DFT results

Within r2SCAN, BaPd(SO₄)₂ (space group C2/m) is found to have a mean atoms-in-molecules (AIM) basin volume for Ba of 24.4 Å^3, a mean atoms-in-molecules (AIM) basin volume for Pd of 20.1 Å^3, a mean atoms-in-molecules (AIM) basin volume for S of 3.6 Å^3 and a mean atoms-in-molecules (AIM) basin volume for O of 15.9 Å^3.

Within r²SCAN+rVV10, C15H10N4 (space group P-1) is found to have a mean atoms-in-molecules (AIM) basin volume for C of 10.3 Å^3, a mean atoms-in-molecules (AIM) basin volume for H of 6.8 Å^3 and a mean atoms-in-molecules (AIM) basin volume for N of 20.0 Å^3.

Within r2SCAN, KNa2BO3 (space group Pmmn) is found to have a mean atoms-in-molecules (AIM) basin volume for K of 19.8 Å^3, a mean atoms-in-molecules (AIM) basin volume for Na of 8.2 Å^3, a mean atoms-in-molecules (AIM) basin volume for B of 1.7 Å^3 and a mean atoms-in-molecules (AIM) basin volume for O of 18.2 Å^3.

Within r2SCAN, KLiHgS₂ (space group I-4m2) is found to have a mean atoms-in-molecules (AIM) basin volume for K of 22.6 Å^3, a mean atoms-in-molecules (AIM) basin volume for Li of 3.6 Å^3, a mean atoms-in-molecules (AIM) basin volume for Hg of 24.7 Å^3 and a mean atoms-in-molecules (AIM) basin volume for S of 33.0 Å^3.

Mg₂Pd₃Zn₃ (space group Pmmm) was studied in r2SCAN, where its mean atoms-in-molecules (AIM) basin volume for Mg equals 5.3 Å^3, its mean atoms-in-molecules (AIM) basin volume for Pd equals 21.1 Å^3 and its mean atoms-in-molecules (AIM) basin volume for Zn equals 15.0 Å^3.

SrAg5In2 (space group Immm) was studied in r2SCAN, where its mean atoms-in-molecules (AIM) basin volume for Sr equals 20.8 Å^3, its mean atoms-in-molecules (AIM) basin volume for Ag equals 22.7 Å^3 and its mean atoms-in-molecules (AIM) basin volume for In equals 24.2 Å^3.

Within r2SCAN, ScRuZn4 (space group F-43m) is found to have a mean atoms-in-molecules (AIM) basin volume for Sc of 10.7 Å^3, a mean atoms-in-molecules (AIM) basin volume for Ru of 21.0 Å^3 and a mean atoms-in-molecules (AIM) basin volume for Zn of 13.6 Å^3.

Zr5AgIn4 (space group P4/mmm) was studied in r2SCAN, where its mean atoms-in-molecules (AIM) basin volume for Zr equals 18.0 Å^3, its mean atoms-in-molecules (AIM) basin volume for Ag equals 23.1 Å^3 and its mean atoms-in-molecules (AIM) basin volume for In equals 25.4 Å^3.

cobaltic oxide (Co₂O₃) (space group Pbcn) was studied in r²SCAN+U, where its mean atoms-in-molecules (AIM) basin volume for Co equals 7.2 Å^3 and its mean atoms-in-molecules (AIM) basin volume for O equals 8.9 Å^3.

NdCdGa (space group P-62m) was studied in r2SCAN, where its mean atoms-in-molecules (AIM) basin volume for Nd equals 22.1 Å^3, its mean atoms-in-molecules (AIM) basin volume for Cd equals 23.9 Å^3 and its mean atoms-in-molecules (AIM) basin volume for Ga equals 24.8 Å^3.

Fe₆RhIr₃ (space group P2₁/m) was studied in r2SCAN, where its mean atoms-in-molecules (AIM) basin volume for Fe equals 10.3 Å^3, its mean atoms-in-molecules (AIM) basin volume for Rh equals 16.3 Å^3 and its mean atoms-in-molecules (AIM) basin volume for Ir equals 18.1 Å^3.

Within r2SCAN, NbIrAl (space group P-62m) is found to have a mean atoms-in-molecules (AIM) basin volume for Nb of 13.8 Å^3, a mean atoms-in-molecules (AIM) basin volume for Ir of 25.8 Å^3 and a mean atoms-in-molecules (AIM) basin volume for Al of 7.2 Å^3.

Within r²SCAN+U, CsLaCuF₆ (space group Imma) is found to have a mean atoms-in-molecules (AIM) basin volume for Cs of 35.5 Å^3, a mean atoms-in-molecules (AIM) basin volume for La of 18.4 Å^3, a mean atoms-in-molecules (AIM) basin volume for Cu of 9.8 Å^3 and a mean atoms-in-molecules (AIM) basin volume for F of 15.4 Å^3.

double perovskite La₂CuIrO₆ (space group P-1) was studied in r²SCAN+U, where its mean atoms-in-molecules (AIM) basin volume for La equals 17.4 Å^3, its mean atoms-in-molecules (AIM) basin volume for Cu equals 9.2 Å^3, its mean atoms-in-molecules (AIM) basin volume for Ir equals 11.9 Å^3 and its mean atoms-in-molecules (AIM) basin volume for O equals 11.8 Å^3.

Within r²SCAN+U, InGaNpCl₆ (space group P4₂nm) is found to have a mean atoms-in-molecules (AIM) basin volume for In of 31.4 Å^3, a mean atoms-in-molecules (AIM) basin volume for Ga of 25.2 Å^3, a mean atoms-in-molecules (AIM) basin volume for Np of 18.6 Å^3 and a mean atoms-in-molecules (AIM) basin volume for Cl of 35.3 Å^3.

Within r2SCAN, Ag₂Au₅Ga (space group Pbam) is found to have a mean atoms-in-molecules (AIM) basin volume for Ag of 15.3 Å^3, a mean atoms-in-molecules (AIM) basin volume for Au of 19.1 Å^3 and a mean atoms-in-molecules (AIM) basin volume for Ga of 12.3 Å^3.

Within r2SCAN, NpCu₅Al₇ (space group Imm2) is found to have a mean atoms-in-molecules (AIM) basin volume for Np of 21.5 Å^3, a mean atoms-in-molecules (AIM) basin volume for Cu of 16.8 Å^3 and a mean atoms-in-molecules (AIM) basin volume for Al of 12.2 Å^3.

Within r2SCAN, LaPtGe₃ (space group P2/m) is found to have a mean atoms-in-molecules (AIM) basin volume for La of 21.8 Å^3, a mean atoms-in-molecules (AIM) basin volume for Pt of 23.4 Å^3 and a mean atoms-in-molecules (AIM) basin volume for Ge of 20.0 Å^3.

Within r²SCAN+rVV10, Ca₂RhIn (space group Cm) is found to have a mean atoms-in-molecules (AIM) basin volume for Ca of 17.4 Å^3, a mean atoms-in-molecules (AIM) basin volume for Rh of 36.4 Å^3 and a mean atoms-in-molecules (AIM) basin volume for In of 34.0 Å^3.

Cs₂YNpSe₄ (space group P2/m) was studied in r²SCAN+rVV10, where its mean atoms-in-molecules (AIM) basin volume for Cs equals 37.4 Å^3, its mean atoms-in-molecules (AIM) basin volume for Y equals 15.7 Å^3, its mean atoms-in-molecules (AIM) basin volume for Np equals 22.4 Å^3 and its mean atoms-in-molecules (AIM) basin volume for Se equals 37.8 Å^3.

AgPd₂Rh₃Se₈ (space group R3m) was studied in r2SCAN, where its mean atoms-in-molecules (AIM) basin volume for Ag equals 22.4 Å^3, its mean atoms-in-molecules (AIM) basin volume for Pd equals 19.4 Å^3, its mean atoms-in-molecules (AIM) basin volume for Rh equals 15.5 Å^3 and its mean atoms-in-molecules (AIM) basin volume for Se equals 23.0 Å^3.

Y₁₂Co₅Bi (space group Immm) was studied in r2SCAN, where its mean atoms-in-molecules (AIM) basin volume for Y equals 20.7 Å^3, its mean atoms-in-molecules (AIM) basin volume for Co equals 28.6 Å^3 and its mean atoms-in-molecules (AIM) basin volume for Bi equals 47.7 Å^3.

Ba₂SnSb₂ (space group Cmc2₁) was studied in r²SCAN+rVV10, where its mean atoms-in-molecules (AIM) basin volume for Ba equals 30.1 Å^3, its mean atoms-in-molecules (AIM) basin volume for Sn equals 34.1 Å^3 and its mean atoms-in-molecules (AIM) basin volume for Sb equals 47.6 Å^3.

GdNiGeSi (space group Cmcm) was studied in r2SCAN, where its mean atoms-in-molecules (AIM) basin volume for Gd equals 17.1 Å^3, its mean atoms-in-molecules (AIM) basin volume for Ni equals 14.7 Å^3, its mean atoms-in-molecules (AIM) basin volume for Ge equals 21.9 Å^3 and its mean atoms-in-molecules (AIM) basin volume for Si equals 14.4 Å^3.

Within r²SCAN+rVV10, CsCaScBr₆ (space group P312) is found to have a mean atoms-in-molecules (AIM) basin volume for Cs of 39.8 Å^3, a mean atoms-in-molecules (AIM) basin volume for Ca of 13.6 Å^3, a mean atoms-in-molecules (AIM) basin volume for Sc of 10.4 Å^3 and a mean atoms-in-molecules (AIM) basin volume for Br of 41.6 Å^3.

Within r2SCAN, CaSn (space group Cmcm) is found to have a mean atoms-in-molecules (AIM) basin volume for Ca of 16.2 Å^3 and a mean atoms-in-molecules (AIM) basin volume for Sn of 44.5 Å^3.

Within r2SCAN, Ca₃Ag₄In₄ (space group Immm) is found to have a mean atoms-in-molecules (AIM) basin volume for Ca of 15.7 Å^3, a mean atoms-in-molecules (AIM) basin volume for Ag of 28.7 Å^3 and a mean atoms-in-molecules (AIM) basin volume for In of 26.7 Å^3.

Zr₄IrN₂ (space group Cmcm) was studied in r2SCAN, where its mean atoms-in-molecules (AIM) basin volume for Zr equals 13.8 Å^3, its mean atoms-in-molecules (AIM) basin volume for Ir equals 28.1 Å^3 and its mean atoms-in-molecules (AIM) basin volume for N equals 13.1 Å^3.

Within r²SCAN+U, Na₂TlNpBr₆ (space group R3) is found to have a mean atoms-in-molecules (AIM) basin volume for Na of 10.0 Å^3, a mean atoms-in-molecules (AIM) basin volume for Tl of 33.8 Å^3, a mean atoms-in-molecules (AIM) basin volume for Np of 22.7 Å^3 and a mean atoms-in-molecules (AIM) basin volume for Br of 43.5 Å^3.

NiAs-type nickel polonide was studied in r2SCAN, where its mean atoms-in-molecules (AIM) basin volume for Ni equals 13.6 Å^3 and its mean atoms-in-molecules (AIM) basin volume for Po equals 26.8 Å^3.

Within r2SCAN, Ca2PtSn3 (space group Cm) is found to have a mean atoms-in-molecules (AIM) basin volume for Ca of 15.0 Å^3, a mean atoms-in-molecules (AIM) basin volume for Pt of 31.2 Å^3 and a mean atoms-in-molecules (AIM) basin volume for Sn of 30.1 Å^3.

C₁₆H₁₀Fe₂N₂O₅S (space group P-1) was studied in r²SCAN+rVV10, where its mean atoms-in-molecules (AIM) basin volume for N equals 11.8 Å^3, its mean atoms-in-molecules (AIM) basin volume for H equals 6.3 Å^3, its mean atoms-in-molecules (AIM) basin volume for Fe equals 9.3 Å^3, its mean atoms-in-molecules (AIM) basin volume for C equals 10.5 Å^3, its mean atoms-in-molecules (AIM) basin volume for O equals 19.3 Å^3 and its mean atoms-in-molecules (AIM) basin volume for S equals 22.7 Å^3.